Calculated properties

HSE06 gives thulium oxysulfide (Tm2O2S) (space group P-3m1, #164) (remark: 4f levels left out) a calculated least direct gap of 4.27 eV.
r²SCAN predicts that Mg4B6O12S (space group I-43m, #217) has a gap slope with pressure of 46.2 meV/GPa, a calculated gap slope with log volume of -8.13 eV, a calculated least direct gap slope with log volume of -8.13 eV and a hydrostatic bulk modulus of 176 GPa.
r²SCAN+rVV10 gives Sc4SbTe4 (space group C2/m, #12) a field gradient Vzz (Sb) of 0.11 ×10²¹ V/m², a field gradient's asymmetry (Sb) of 0.22, a quadrupole coupling size (Sb) of 1.49 MHz and a highest NQR line (Sb) of 0.441 MHz.
r²SCAN+rVV10 gives Rb2NbTe2S (space group P-1, #2) a field gradient Vzz (Nb) of 10.4 ×10²¹ V/m², a field gradient's asymmetry (Nb) of 0.83, a quadrupole coupling size (Nb) of 80.8 MHz, a highest NQR line (Nb) of 12.7 MHz, a field gradient Vzz (S) of -2.31 ×10²¹ V/m² and a field gradient's asymmetry (S) of 0.96.